DFT results

With r²SCAN, we obtain for spinel manganese thiochromite a magnetic moment of 0.9 μ_B/atom. When MnCr2S4 (Fd-3m) is measured, the saturation moment per atom is 0.171 μB (spinel, canted Yafet-Kittel spin structure).
Calculations on Sr₂MnRuO₆ in I4/m with HSE06 yield a magnetic moment of 0.0 μ_B/atom.
Calculations on Zr3Ni2PtGa3 in P-62m with r²SCAN yield a magnetic moment of 0.0 μ_B/atom.
Calculations on EuLu₂Pt₂ in Cmmm with r²SCAN yield a magnetic moment of 0.0 μ_B/atom.